Computed values

[HSE06] zinc-blende InP, defect pair of a Cd dopant on an In site and a Cd dopant on an In site (Cd_In–Cd_In), charge -1, spin 1/2, about C2v symmetry, nucleus: In with 4 P at 2.54 to 2.57 Å, 4.88 Å from the atom with the most spin, mean of 4 alike (remark: probably depends on the cell's size; the isotropic part lacks core polarization): ¹¹⁵In isotropic hyperfine constant = -32.5 MHz, b(¹¹⁵In) (A∥ = a + 2b) = -0.68 MHz
[DD-PBE0 on HSE06 geometries] bixbyite In2O3, defect pair of a N dopant on an O site and a Mg dopant on an In site (N_O–Mg_In), charge +2, spin 1, on the In site with 6 O at a mean 2.19 Å, about C1 symmetry, nucleus: In with 5 O at 2.09 to 2.19 Å and 1 N at 2.55 Å, 2.55 Å from the atom with the most spin (remark: the isotropic part lacks core polarization): ¹¹⁵In isotropic hyperfine constant = -21.5 MHz, b(¹¹⁵In) (A∥ = a + 2b) = 5.99 MHz